Computed values

Within r2SCAN meta-GGA, Rh2Zn (#139) is found to have a ΔEf of -0.20 eV/atom.
Ti4NiGaN2 (#187) was studied in r2SCAN meta-GGA, where its ΔEf equals -1.20 eV/atom.
MnRh6In5 (Cmmm) was studied in PET-OMat-S (machine-learned potential), where its ΔEf equals -0.39 eV/atom.
Within rev-vdW-DF2, a 2D sheet of BeTlSbCl6 (#143) (1-layer slab) is found to have a ΔEf of -1.09 eV/atom.
Rb2Ni3S4 (#69) was studied in DFT (PBEsol), where its ΔEf equals -0.78 eV/atom.
La4Te3S5 (P2) was studied in r2SCAN meta-GGA, where its ΔEf equals -1.91 eV/atom.
SrY4Pt4 (#12) was studied in r2SCAN meta-GGA, where its ΔEf equals -1.15 eV/atom.
Within r2SCAN meta-GGA, BaTiH4 (R-3m) is found to have a ΔEf of -0.27 eV/atom.
Within DFT (PBEsol), Hg3Zn2Te5 (#5) is found to have a ΔEf of -0.24 eV/atom.
Within optB86b-vdW, A15 Cr3Pt (remark: doubtful: it includes the strain energy of another functional's geometry) is found to have a ΔEf of -0.01 eV/atom.
A sheet of NbFe2Te3 (P21/m) (1 layer) was studied in DFT-LDA (remark: doubtful: it includes the strain energy of another functional's geometry), where its ΔEf equals -0.07 eV/atom.
LaNiRuGe2 (#119) was studied in r2SCAN+rVV10, where its ΔEf equals -0.69 eV/atom.
Within DFT (PBEsol), GeSiC (I41md) is found to have a ΔEf of 0.40 eV/atom.
Ba6AlIn3O12 (#38) was studied in DFT-LDA (remark: doubtful: it includes the strain energy of another functional's geometry), where its ΔEf equals -2.75 eV/atom.
Zn5STe4 (#44) was studied in r2SCAN+SOC (remark: doubtful: it includes the strain energy of another functional's geometry), where its ΔEf equals -0.61 eV/atom.
IrRh2In3 (#65) was studied in PET-OMat-S (machine-learned potential), where its ΔEf equals -0.29 eV/atom.